Within HSE06-D3(BJ)//r²SCAN+rVV10, the reaction Hf(HCOO)4* → Hf vacancy + Hf(HCOO)4(g) at a top Hf atom (originally bonded to 6 F) on amorphous HfOF2 model (1.39 nm² cell) (remark: not checked against measurements; one site of one small amorphous model) is found to have an etch product desorption energy of 4.06 eV. Within RPBE//r²SCAN+rVV10, the reaction Ga(C2H5)2* + F* → GaF(C2H5)2(g) at the added Ga atom (originally bonded to 6 F) on GaF3(01-12) with a single GaF3 unit added (2.01 nm² cell) (remark: not checked against measurements) is found to have an etch product desorption energy of 1.32 eV. The reaction Al(dmae)3* → Al vacancy + Al(dmae)3(g) (dmae = 2-dimethylaminoethoxide) at a top Al atom (originally bonded to 5 F) on fivefold-coordinated site on the α-AlF3 (01-12) surface (1.92 nm² cell) was studied in ωB97M-V//r²SCAN+rVV10 (remark: not checked against measurements; a state may be metastable; crowded by its periodic images), where its etch product desorption energy equals 6.70 eV. Within r²SCAN+rVV10, the reaction Cu(acac)* → Cu vacancy + Cu(acac)(g) at a top Cu atom (originally bonded to 3 Br) on CuBr(110) facet (1.78 nm² cell) (remark: not checked against measurements; the whole slab distorted, so it may not be the real surface) is found to have an etch product desorption energy of 2.32 eV. The reaction Hf(CH3COO)2* + 2 Cl* → Hf vacancy + HfCl2(CH3COO)2(g) at a top Hf atom (originally bonded to 4 O and 3 Cl) on Cl-terminated m-HfO2(-111) (9.2 Cl nm⁻²) (1.31 nm² cell) was studied in HSE06-D3(BJ)//r²SCAN+rVV10 (remark: not checked against measurements; includes the strain of a crowded layer; may include a rearrangement of the surface), where its etch product desorption energy equals 3.08 eV. Within RPBE//r²SCAN+rVV10, the reaction Ba(NH3)2* + 2 F* → Ba vacancy + BaF2(NH3)2(g) at a top Ba atom (originally bonded to 7 F) on BaF2(111) (1.48 nm² cell) (remark: not checked against measurements) is found to have an etch product desorption energy of 3.51 eV. Within HSE06-D3(BJ)//r²SCAN+rVV10, the reaction ZrH* + 3 F* → Zr vacancy + ZrHF3(g) at a top Zr atom (originally bonded to 6 F) on (-111)-oriented β-ZrF4 surface (1.80 nm² cell) (remark: not checked against measurements) is found to have an etch product desorption energy of 2.36 eV. Within rev-vdW-DF2//r²SCAN+rVV10, the reaction Ga(OiPr)3* + 3 H* (on O) → Ga vacancy holding 3 H + Ga(OiPr)3(g) at a top Ga atom (originally bonded to 3 O) on bare β-Ga2O3(010) (1.37 nm² cell) (remark: not checked against measurements; the surface is metastable, as it has a lower form) is found to have an etch product desorption energy of 4.21 eV. Within ωB97M-V//r²SCAN+rVV10, the reaction YCl3(PMe3)2* + 3 H* (on O) → Y vacancy holding 3 H + YCl3(PMe3)2(g) at a top Y atom (originally bonded to 5 O) on clean (111) surface of bixbyite Y2O3 (1.94 nm² cell) (remark: not checked against measurements; a state may be metastable) is found to have an etch product desorption energy of 6.70 eV. The reaction Zr(HCOO)* + 3 F* → Zr vacancy + ZrF3(HCOO)(g) at a top Zr atom (originally bonded to 6 F; already out on the surface, 6.4 Å from its lattice site) on fluorinated m-ZrO2(-111) with 18.0 F/nm² (in a rebuilt form of the surface, 1.33 nm² cell) was studied in HSE06-D3(BJ)//r²SCAN+rVV10 (remark: not checked against measurements; includes a rearrangement of the surface; the surface has many rebuilt forms, and lower ones may exist; the surface is metastable, as it has a lower form), where its etch product desorption energy equals 3.04 eV. Within HSE06-D3(BJ)//r²SCAN+rVV10, the reaction Cr* + 3 F* → Cr vacancy + CrF3(g) at a top Cr atom (originally bonded to 5 F) on CrF3(01-12) at its fivefold site (1.27 nm² cell) (remark: not checked against measurements; includes a rearrangement of the surface) is found to have an etch product desorption energy of 5.77 eV. The reaction CaCl2(TMEDA)* + 2 H* (on O) → Ca vacancy holding 2 H + CaCl2(TMEDA)(g) (TMEDA = tetramethylethylenediamine) at a top Ca atom (originally bonded to 5 O) on clean CaO(100) (1.37 nm² cell) was studied in ωB97M-V//r²SCAN+rVV10 (remark: not checked against measurements; a state may be metastable), where its etch product desorption energy equals 3.36 eV. Within RPBE//r²SCAN+rVV10, the reaction MgCl2(DME)* + 2 H* (on O) → Mg vacancy holding 2 H + MgCl2(DME)(g) (DME = 1,2-dimethoxyethane) at a top Mg atom (originally bonded to 5 O) on clean MgO(100) (1.41 nm² cell) (remark: not checked against measurements; a state may be metastable) is found to have an etch product desorption energy of 0.73 eV. Within r²SCAN+rVV10, the reaction Co(NH3)* + 2 Cl* → CoCl2(NH3)(g) at the added Co atom (originally bonded to 4 Cl) on CoCl2(10-14) with a single CoCl2 unit added (1.49 nm² cell) (remark: not checked against measurements) is found to have an etch product desorption energy of 1.90 eV. The reaction Cu(OH)2* → Cu vacancy + Cu(OH)2(g) at a top Cu atom (originally bonded to 4 Cl) on CuCl2(001) (1.67 nm² cell) was studied in HSE06-D3(BJ)//r²SCAN+rVV10 (remark: not checked against measurements; a lower magnetic state may exist; a structure isn't fully relaxed; its electronic state is in doubt), where its etch product desorption energy equals 4.28 eV. Within r²SCAN+rVV10, the reaction Ni(tfac)2* + 2 H* (on O) → Ni vacancy holding 2 H + Ni(tfac)2(g) (tfac = trifluoroacetylacetonate) at a top Ni atom (originally bonded to 5 O) on clean NiO(100) (1.38 nm² cell) (remark: not checked against measurements; another spin state is close in energy; crowded by its periodic images) is found to have an etch product desorption energy of 3.24 eV. Within HSE06-D3(BJ)//r²SCAN+rVV10, the reaction Zr(CF3COO)2* + 2 F* → Zr vacancy + ZrF2(CF3COO)2(g) at a top Zr atom (originally bonded to 6 F) on (100)-oriented β-ZrF4 surface (1.54 nm² cell) (remark: not checked against measurements) is found to have an etch product desorption energy of 3.88 eV. The reaction Cu(OiPr)* → Cu vacancy + Cu(OiPr)(g) at a top Cu atom (originally bonded to 3 Cl) on CuCl(110) facet (1.60 nm² cell) was studied in rev-vdW-DF2//r²SCAN+rVV10 (remark: not checked against measurements; the whole slab distorted, so it may not be the real surface), where its etch product desorption energy equals 3.04 eV. The reaction Sn(CF3COO)3* + F* → Sn vacancy + SnF(CF3COO)3(g) at a top Sn atom (originally bonded to 6 F) on SnF4(001) (1.65 nm² cell) was studied in rev-vdW-DF2//r²SCAN+rVV10 (remark: not checked against measurements; a state may be metastable), where its etch product desorption energy equals 2.64 eV. The reaction La(HCOO)3* → La vacancy + La(HCOO)3(g) at a top La atom (originally bonded to 8 Cl) on LaCl3(10-10) facet (1.96 nm² cell) was studied in HSE06-D3(BJ)//r²SCAN+rVV10 (remark: not checked against measurements), where its etch product desorption energy equals 4.99 eV. Within HSE06-D3(BJ)//r²SCAN+rVV10, the reaction Pd(OCH3)2* → Pd vacancy + Pd(OCH3)2(g) at a top Pd atom (originally bonded to 4 Cl) on α-PdCl2 (110) (1.55 nm² cell) (remark: not checked against measurements) is found to have an etch product desorption energy of 5.33 eV. Within r²SCAN+rVV10, the reaction Zn(tfac)2* → Zn vacancy + Zn(tfac)2(g) (tfac = trifluoroacetylacetonate) at a top Zn atom (originally bonded to 4 Cl) on (100)-oriented δ-ZnCl2 surface (1.82 nm² cell) (remark: not checked against measurements; a state may be metastable) is found to have an etch product desorption energy of 1.84 eV. The reaction Sr(HCOO)2* → Sr vacancy + Sr(HCOO)2(g) at a top Sr atom (originally bonded to 7 F) on SrF2(111) facet (1.29 nm² cell) was studied in RPBE//r²SCAN+rVV10 (remark: not checked against measurements), where its etch product desorption energy equals 3.63 eV. The reaction Pb(CO)* + 2 F* → Pb vacancy + PbF2(CO)(g) at a top Pb atom (originally bonded to 7 F) on β-PbF2(111) (1.35 nm² cell) was studied in HSE06-D3(BJ)//r²SCAN+rVV10 (remark: not checked against measurements; a state may be metastable; the vacancy's form may be peculiar to r2SCAN+rVV10), where its etch product desorption energy equals 1.51 eV. The reaction Li(N2H4)* + F* → Li vacancy + LiF(N2H4)(g) at a top Li atom (originally bonded to 5 F) on LiF(100) (1.18 nm² cell) was studied in HSE06-D3(BJ)//r²SCAN+rVV10 (remark: not checked against measurements), where its etch product desorption energy equals 3.75 eV. The reaction Al(OiPr)2* + F* → Al vacancy + AlF(OiPr)2(g) at a top Al atom (originally bonded to 3 O and 3 F) on fluorinated α-Al2O3(0001) with 15.3 F/nm² (1.37 nm² cell) was studied in r²SCAN+rVV10 (remark: not checked against measurements; a state may be metastable), where its etch product desorption energy equals 4.58 eV. The reaction La(NH2)2* + F* → La vacancy + LaF(NH2)2(g) at a top La atom (originally bonded to 9 F) on LaF3(0001) facet (1.33 nm² cell) was studied in HSE06-D3(BJ)//r²SCAN+rVV10 (remark: not checked against measurements; a state may be metastable), where its etch product desorption energy equals 5.89 eV. The reaction Zn(acnac)* + F* → Zn vacancy + ZnF(acnac)(g) (acnac = 4-iminopent-2-en-2-olate) at a top Zn atom (originally bonded to 5 F) on ZnF2(110) (1.65 nm² cell) was studied in HSE06-D3(BJ)//r²SCAN+rVV10 (remark: not checked against measurements), where its etch product desorption energy equals 3.58 eV. The reaction Cu(py)2* + I* → Cu vacancy + CuI(py)2(g) (py = pyridine) at a top Cu atom (originally bonded to 3 I) on CuI(110) facet (1.52 nm² cell) was studied in ωB97M-V//r²SCAN+rVV10 (remark: not checked against measurements; a state may be metastable; crowded by its periodic images; includes a rearrangement of the surface; the vacancy's form may be peculiar to r2SCAN+rVV10), where its etch product desorption energy equals 3.18 eV. Within RPBE//r²SCAN+rVV10, the reaction Ni(Me2amd)2* → Ni(Me2amd)2(g) (Me2amd = N,N'-dimethylacetamidinate) at the added Ni atom (originally bonded to 4 Cl) on NiCl2(10-14) with a single NiCl2 unit added (1.44 nm² cell) (remark: not checked against measurements; another spin state is close in energy) is found to have an etch product desorption energy of 0.30 eV. The reaction Hf(Me2amd)3* + F* → Hf vacancy + HfF(Me2amd)3(g) (Me2amd = N,N'-dimethylacetamidinate) at a top Hf atom (originally bonded to 6 F) on amorphous HfF4 model (1.39 nm² cell) was studied in r²SCAN+rVV10 (remark: not checked against measurements; a state may be metastable; one site of one small amorphous model), where its etch product desorption energy equals 3.05 eV. The reaction Ti(Me2amd)3* + F* → Ti vacancy + TiF(Me2amd)3(g) (Me2amd = N,N'-dimethylacetamidinate) at a top Ti atom (originally bonded to 4 O and 2 F) on anatase TiO2(101) covered with 10.3 F per nm² (1.16 nm² cell) was studied in rev-vdW-DF2//r²SCAN+rVV10 (remark: not checked against measurements; a state may be metastable; crowded by its periodic images), where its etch product desorption energy equals 2.60 eV.